{"formula": "HfO2:Gd (6.25 cat%) in the monoclinic P21/c phase with compensating V_O on 1.56% of sites", "case": "coherent with the (111) plane of the polar phase at -1% biaxial strain, in its own most stable orientation, one SQS supercell (Hf30Gd2O63)", "xc": "LDA", "remark": "not checked against measurements; the monoclinic phase is strongly distorted", "energy relative to the polar Pca21 film [meV per formula unit]": 31.8}